Simulation summary

Crystal & Space group & Functional & Result & experimental value \\
\hline
monoclinic Sr$_{2}$TiO$_{4}$ (strontium orthotitanate) & No. 14 & r²SCAN & shear modulus 39.2 GPa; Young's modulus 102 GPa; Poisson ratio 0.30; density 4.40 g/cm³; hydrostatic bulk modulus 84.6 GPa; universal anisotropy index 0.44 & Sr2TiO4 (I4/mmm): density = 4.7 g/cm³ \\
monoclinic TiCsBr$_{4}$ & No. 15 & r²SCAN+U+rVV10 & electron mass (at 12° from a) 9.5 m_e; electron mass (at 12° from the normal to the ab plane) 25 m_e & - \\
FePd8Pt2 & C2/m & r²SCAN & nearest neighbours (Fe–Pd) 2.69 Å; nearest neighbours (Pd–Pd) 2.69 Å; nearest neighbours (Pt–Pt) 2.74 Å & - \\
Ca2ZnGe & P21/m & r²SCAN & electrons per atom (filled shells, Zn 3d) 10; band centre from the Fermi level (filled shells, Zn 3d) -7.35 eV; electrons per atom (filled shells, Ge 4s) 1.7; band centre from the Fermi level (filled shells, Ge 4s) -8.08 eV; electrons per atom (filled shells, Ge 4p) 4.4; band centre from the Fermi level (filled shells, Ge 4p) -1.75 eV & - \\
monoclinic TlNa$_{3}$K$_{2}$Br$_{6}$ & No. 12 & r²SCAN+rVV10 shifted to the HSE06 gap & onset of direct absorption at 1 per μm 4.63 eV; calculated onset above band gap 0.28 eV; onset of direct absorption at 10 per μm 4.90 eV; direct absorption at 589 nm 0.00 per μm; efficiency of an ideal solar cell 0.5 μm thick by direct absorption 0.0 % & - \\
cubic SnSc$_{3}$C & No. 221 & r²SCAN & states at the Fermi level 0.51 per eV per atom & - \\
triclinic BaSb$_{2}$F$_{12}$ (barium hexafluoroantimonate) & No. 2 & r²SCAN+rVV10 & calculated band gap 5.88 eV & - \\
monoclinic C$_{8}$H$_{12}$ClN$_{3}$O$_{3}$S & No. 4 & r²SCAN+rVV10 & field gradient Vzz (S) -26.2 ×10²¹ V/m²; field gradient's asymmetry (S) 0.54; quadrupole coupling size (S) 44.0 MHz; highest NQR line (S) 23.0 MHz; field gradient Vzz (Cl) 1.82 ×10²¹ V/m²; field gradient's asymmetry (Cl) 0.82 & - \\
monoclinic CuTe (copper monotelluride) & No. 12 & r²SCAN & nearest neighbours (Cu–Te) 2.59 Å & - \\
tetragonal InPd$_{5}$Se$_{2}$ & No. 139 & r²SCAN+rVV10 & electrons per atom (filled shells, Pd 4d) 9.2; band centre from the Fermi level (filled shells, Pd 4d) -2.99 eV; electrons per atom (filled shells, In 5s) 1.2; band centre from the Fermi level (filled shells, In 5s) -5.79 eV; electrons per atom (filled shells, In 5p) 1.9; band centre from the Fermi level (filled shells, In 5p) -3.89 eV & - \\
tetragonal TiZrPbRaO$_{6}$ & No. 99 & r²SCAN & electron mass (in the ab plane) 0.60 m_e & - \\
monoclinic CrF$_{3}$ (chromium(III) fluoride) & No. 12 & r²SCAN+U+rVV10 & mean spins with what they induce (Cr) 3 μB & - \\
YHSe & P-6m2 & r²SCAN & shear modulus 67.0 GPa; Young's modulus 160 GPa; Poisson ratio 0.19; density 5.61 g/cm³; hydrostatic bulk modulus 87.3 GPa; universal anisotropy index 0.03 & - \\
orthorhombic AuPtRhZr & No. 47 & r²SCAN & mean Bader basin volume (Zr) 12.0 Å³; mean Bader basin volume (Rh) 16.6 Å³; mean Bader basin volume (Pt) 18.8 Å³; mean Bader basin volume (Au) 18.1 Å³ & - \\
orthorhombic GaRu$_{5}$Y$_{6}$ & No. 71 & r²SCAN & nearest neighbours (Y–Ru) 2.92 Å; nearest neighbours (Y–Ga) 3.01 Å & - \\
tetragonal InRh$_{2}$Nb$_{2}$ & No. 127 & r²SCAN & absorption of a small sphere in water (400 to 700 nm) 10 μm²/μm³; absorption of a small sphere in water (700 to 1350 nm) 3.4 μm²/μm³ & - \\